Crystal  Symmetry  Theory  Result
anti-Ruddlesden–Popper Ca4As2O  I4/mmm  r²SCAN  Voigt–Reuss–Hill shear modulus 45.68 GPa; Hill-averaged Young's modulus 110.2 GPa; single-crystal elastic constant C11 138.8 GPa; single-crystal elastic constant C12 22.03 GPa; single-crystal elastic constant C13 30.38 GPa
BaZnBiH  P3m1  MACE-MPA-0 (machine-learned potential)  Voigt–Reuss–Hill shear modulus 23.37 GPa; Hill-averaged Young's modulus 58.80 GPa; single-crystal elastic constant C11 80.51 GPa; single-crystal elastic constant C12 28.77 GPa; single-crystal elastic constant C13 25.62 GPa; single-crystal elastic constant C33 52.26 GPa
orthorhombic Ca2CuAuZn4Sn2  Amm2  PET-OMAD-S (machine-learned potential)  Voigt–Reuss–Hill shear modulus 18.99 GPa; Hill-averaged Young's modulus 51.83 GPa; highest Γ-point phonon frequency of the simulation cell 226.7 1/cm; energy relative to the composition-weighted average of CaAuZn2Sn and CaCuZn2Sn in their I4mm forms -2.267 meV atom⁻¹; ν (Hill average) 0.365; polycrystalline longitudinal sound velocity 3.588 km s⁻¹
monoclinic W2TaVC2  Cm  PET-OMat-S (machine-learned potential)  Voigt–Reuss–Hill shear modulus 55.17 GPa; Hill-averaged Young's modulus 154.4 GPa; ν (Hill average) 0.399; polycrystalline longitudinal sound velocity 4.902 km s⁻¹; transverse elastic wave velocity in the polycrystal 2.010 km s⁻¹; θD from elastic constants 290.8 K